CSc6Sn2 (P-3m1, trigonal), with the lattice vectors of Sc6Sn2O by DFT-HSE06 → density of states within about 0.2 eV of the Fermi energy 0.921 states/eV per atom
AuPtTi2 (P4/mmm, tetragonal), with the lattice vectors of Ti2PtPd by DFT-PBEsol → density of states within about 0.2 eV of the Fermi energy 1.109 states/eV per atom, Fermi velocity averaged over the Fermi surface 3.916 10⁵ m/s, maximum site-projected spin moment 0.000 μ_B, Drude plasma energy ħω_p averaged over directions 6.044 eV, Drude plasma frequency for light polarized in the basal plane 6.014 eV, Drude plasma frequency for light polarized along c 6.102 eV
HfNb4Ta3 (P4/mmm, tetragonal) by DFT-r2SCAN → density of states within about 0.2 eV of the Fermi energy 1.493 states/eV per atom
PtSSe3Ti (Pm, monoclinic) by DFT (LDA) → density of states within about 0.2 eV of the Fermi energy 0.077 states/eV per atom
CRu2 (Pnnm, orthorhombic) by DFT-HSE06 → density of states within about 0.2 eV of the Fermi energy 0.563 states/eV per atom
Sc2HfTe4 (Cmmm), +2% biaxial strain in the (001) plane by BEEF-vdW → density of states within about 0.2 eV of the Fermi energy 0.681 states/eV per atom, total energy per atom referenced to zero strain 6.492 meV/atom, half-trace of the in-plane stress tensor (compression negative) 1.764 GPa
Cu3Ru (Pmmm, orthorhombic) by DFT-PBEsol → density of states within about 0.2 eV of the Fermi energy 0.732 states/eV per atom, Fermi velocity averaged over the Fermi surface 3.969 10⁵ m/s, Voigt–Reuss–Hill shear modulus 64.36 GPa, Young's modulus (Voigt–Reuss–Hill average) 174.4 GPa, Drude plasma energy ħω_p averaged over directions 5.843 eV, direction-averaged resistivity scaling figure of merit (ρ0λ) 7.691 10⁻¹⁶ Ω m²
BIn2LaRh2 (P4/mmm, tetragonal), with the lattice vectors of LaCo2In2B by vdW-DF-cx → density of states within about 0.2 eV of the Fermi energy 0.830 states/eV per atom
Cu5Ge (R32, rhombohedral), (0001) biaxial strain, ε = +0.8% by DFT-PBEsol → density of states within about 0.2 eV of the Fermi energy 0.289 states/eV per atom, total energy per atom referenced to zero strain 1.385 meV/atom, half-trace of the in-plane stress tensor (compression negative) 2.171 GPa
TiRu2MoN4 (P3m1) by vdW-DF-cx → density of states within about 0.2 eV of the Fermi energy 0.727 states/eV per atom
Ir5Re (Cmmm, orthorhombic), (001) biaxial strain, ε = -1.5% by HSEsol → density of states within about 0.2 eV of the Fermi energy 0.547 states/eV per atom, total energy per atom referenced to zero strain 15.50 meV/atom, half-trace of the in-plane stress tensor (compression negative) -12.38 GPa
SnZnZr6 (Pm-3, cubic) by DFT-PBEsol → density of states within about 0.2 eV of the Fermi energy 1.110 states/eV per atom, Voigt–Reuss–Hill shear modulus 55.97 GPa, Young's modulus (Voigt–Reuss–Hill average) 143.1 GPa, elastic stiffness coefficient c11 204.1 GPa, elastic stiffness coefficient c12 59.29 GPa, elastic stiffness coefficient c44 47.07 GPa